DFT results

Compound, Symmetry, Case, Functional, Remark, Result
VWO2, R-3m, -, SOGGA, -, density of states N(E) averaged over approximately EF ± 0.2 eV 0.605 states/eV per atom; average Fermi velocity 3.510 10⁵ m/s
Mg4PdAg2, R-3m, -, DFT-r2SCAN, -, density of states N(E) averaged over approximately EF ± 0.2 eV 0.337 states/eV per atom
HfMgTi2Sb2, I4mm, -, DFT (LDA), "doubtful: the average over energy may be far from the value at the Fermi level itself, and can even change the other way", density of states N(E) averaged over approximately EF ± 0.2 eV 0.921 states/eV per atom
Sc3CoGa3Ge2, P-62m, -1.5% uniaxial strain along [1-100], DFT (LDA), -, density of states N(E) averaged over approximately EF ± 0.2 eV 0.323 states/eV per atom